First-principles data

Q: What does r2SCAN with a full core hole give for an O atom (neighbours Zn at 1.94 Å (which has 4 O), Zn at 1.95 Å (5 O), In at 2.08 Å (6 O), In at 2.45 Å (6 O)) in amorphous phase of In-Ga-Zn-O with 3:1:1 cation stoichiometry (defect-free, melt-quenched sample 6, broadened by 1 eV, energy scale aligned to the experimental peak of ZnO) (remark: such values missed their lab check; a learned potential made the glass)?
A: The energy position of peak 5 of 5 in the O K-edge X-ray absorption near-edge structure is 544.9 eV.